Formula & Symmetry & Theory & Result & observed \\
\hline
TlCs2Br3 & C2/m & PBE & density 4.25 g/cm³; energy above competing phases 8 meV/atom; cohesive energy 2.75 eV/atom & - \\
TaAgTl2S4 & Cm & r²SCAN+rVV10 & density 6.49 g/cm³; energy above competing phases 16 meV/atom; cohesive energy 4.27 eV/atom & - \\
BiInCsSb & Cmme & r²SCAN+rVV10 & density 5.66 g/cm³; energy above competing phases 43 meV/atom; cohesive energy 2.57 eV/atom & - \\
PbBeF4 & P4/n & r²SCAN+rVV10 & density 6.68 g/cm³; cohesive energy 4.82 eV/atom & - \\
PdMnThGe2 & I-4m2 & r2SCAN & density 9.44 g/cm³; cohesive energy 4.93 eV/atom; states at Fermi level 0.405 per eV per atom & - \\
Ag4BaK & P6/mmm & r2SCAN & density 5.68 g/cm³; energy above competing phases 61 meV/atom; cohesive energy 2.49 eV/atom; states at Fermi level 0.28 per eV per atom & - \\
NiCo2B & Pnma & r2SCAN & density 8.40 g/cm³; energy above competing phases 41 meV/atom; cohesive energy 5.21 eV/atom; states at Fermi level 0.81 per eV per atom & - \\
Fe2SeI4 & C2 & r2SCAN & density 4.31 g/cm³; cohesive energy 2.73 eV/atom & - \\
PbIrLa & P-62m & r2SCAN & density 12.37 g/cm³; energy above competing phases 34 meV/atom; cohesive energy 5.31 eV/atom; states at Fermi level 0.78 per eV per atom & - \\
NbMnPb2O6 & I2_12_12_1 & r²SCAN+rVV10 & density 8.08 g/cm³; energy above competing phases 64 meV/atom; cohesive energy 5.42 eV/atom; states at Fermi level 0.01 per eV per atom & - \\
YNiB2 & Cmcm & r2SCAN & density 6.06 g/cm³; energy above competing phases 100 meV/atom; cohesive energy 5.80 eV/atom; states at Fermi level 0.37 per eV per atom & - \\
Fe4LaB4 & P4_2/n & PBE & density 7.00 g/cm³; energy above competing phases -43 meV/atom; cohesive energy 5.85 eV/atom; states at Fermi level 0.80 per eV per atom & - \\
Co3FeMn & I4mm & r2SCAN & density 8.26 g/cm³; energy above competing phases -7 meV/atom; cohesive energy 4.58 eV/atom; states at Fermi level 0.46 per eV per atom & - \\
BiSrCs & Pnma & r²SCAN+rVV10 & density 5.25 g/cm³; energy above competing phases 6 meV/atom; cohesive energy 2.66 eV/atom & - \\
FeMgP & P-62m & r2SCAN & density 4.35 g/cm³; energy above competing phases 159 meV/atom; cohesive energy 3.67 eV/atom & - \\
Cu2GeSe3 (copper germanium selenide) & Cc & PBE & density 5.41 g/cm³; energy above competing phases 10 meV/atom; cohesive energy 3.35 eV/atom; states at Fermi level 0.06 per eV per atom & Cu2GeSe3 (tetragonal): density = 5.57 g/cm³ (experimental, not X-ray) \\